transition-state theory on r²SCAN+rVV10 run on amorphous SiO2 surface with a Si-CH3 density of 4.1 nm⁻², reaction C-H* + RuO4 → C-(RuO4·H)*, 1.45 nm² cell, gas at 10 Pa (remark: this method missed its lab check on sticking probabilities; a lower, reacted state exists; may include the release of crowding strain; one patch of a glass that a learned potential made; the product can fall back, so it assumes a further step that takes 1 s; the slab may have a lower form) finished: log10 of net reaction events per site per second at 150 °C, disregarding competing reactions = -9.3, log10 of net reaction events per site per second at 250 °C, disregarding competing reactions = -7.5, log10 of net reaction events per site per second at 350 °C, disregarding competing reactions = -6.2, log10 of net reaction events per site per second at 450 °C, disregarding competing reactions = -5.8